Computed values

crystal  symmetry  case  theory  remark  result  experiment
BaTi₂SnO₆  R3m, no. 160  -  DFT (r2SCAN)  -  magnetic moment per atom 0.0 μ_B/atom  -
β-As2Te3  R-3m  -  HSE06+D3  without spin-orbit coupling  calculated bandgap 0.3 eV  As2Te3 (monoclinic, C2/m): band gap = 1.0 eV (0 K)
(011̄8) Cu₃Si₂ surface  R3̄m, no. 166  -  DFT (r2SCAN)  -  specific surface energy 1.1 J/m²  -
RaBeSiS4  I-4  -  DFT (r2SCAN)  -  formation energy -1.4 eV atom⁻¹  -
tetragonal dimanganese boride  -  -  DFT (r2SCAN)  -  mass density 7.30 g cm⁻³; energy relative to competing phases 40 meV atom⁻¹; atomisation energy per atom 4.49 eV atom⁻¹; total DOS at the Fermi energy 0.30 per eV per atom  density = 7.2 g/cm³ (CuAl2 type, directly measured, not X-ray, direct density measurement)
hexagonal dinickel silicide  -  -  DFT (r2SCAN)  -  G 68 GPa; elastic modulus 186 GPa  Ni2Si (Pnma): Young's modulus = 160.88 GPa
Mg₃Cd₃In  R3, no. 146  -  DFT (r2SCAN)  -  transport spin polarisation Pt (negative for minority spin) 0.00 %; minimum plasma energy ħω_p over all directions 7.08 eV; intraband plasma frequency maximised over crystal directions 7.10 eV; product of bulk resistivity and electron mean free path 11.3 10⁻¹⁶ Ω m²; best-axis ρλ product 11.3 10⁻¹⁶ Ω m²; resistivity–mean free path product along the least favorable axis 11.3 10⁻¹⁶ Ω m²  -
SbAsSe₃  P3m1, no. 156  -  HSE06, on the structure from r²SCAN+rVV10, of the electrons alone, at long wavelengths  -  HSE06 birefringence 1.729; HSE06 refractive index 4.584  -
ordered Ga₀.₅Al₁.₅O₃  Cm, no. 8  temperature: 300, grain: 20  Boltzmann equation in PBEsol  -  average lattice thermal conductivity at 300 K from the Boltzmann transport equation (PBEsol) 23.51 W/m-K; smallest eigenvalue of κ_lat (PBEsol, phonon BTE, T = 300 K) 16.47 W/m-K; ratio of highest to lowest directional lattice thermal conductivity at 300 K from the Boltzmann transport equation with PBEsol 1.99; mean relative phonon linewidth at 300 K (BTE, PBEsol) 0.88 %; interband tunnelling share of κ_lat at 300 K (Boltzmann equation, PBEsol functional) 1.48 %; κl,avg (300 K, grain size 20 nm, BTE/PBEsol) 8.08 W/m-K  -
Cu₂MgTe₂  R3̄m, no. 166  -  HSE06+D3  -  magnetic moment per atom 0.0 μ_B/atom  -
(110) PbIn₈O₈ surface  Fm3̄m, no. 225  -  DFT-PBEsol  -  specific surface energy 0.4 J/m²  -
Ga₆ON₅  R3m, no. 160  -  DFT (r2SCAN)  -  formation energy -0.8 eV atom⁻¹  -
BeZnSi₂P₄  I4̄, no. 82  -  hybrid DFT (HSE06)  -  calculated smallest direct gap 1.97 eV  -
half-Heusler HfIrSb  -  -  r²SCAN+rVV10  -  mass density 13.21 g cm⁻³; energy relative to competing phases -273 meV atom⁻¹; atomisation energy per atom 6.72 eV atom⁻¹  -
Hg₉Sc₂Ge₄F₂₄  P1̄, no. 2  wavelength: 633, thickness: 10  r²SCAN+D4, for the best-conducting or the mean polarisation  -  lowest plasmon energy for the most conductive or the average polarisation 4.32 eV  -
AlZrTe  P4/nmm, no. 129  -  DFT (r2SCAN)  -  ratio of the second-largest to the largest principal plasma energy 1; α_sol (flat surface) 52 %; visible light transmittance of a film 10 nm thick 35 %; Q_LSP (−ε′/ε″) at 633 nm 0.00; spectral reflectance at 633 nm 38 %; absolute reflectance anisotropy between polarizations at 633 nm 2 points  -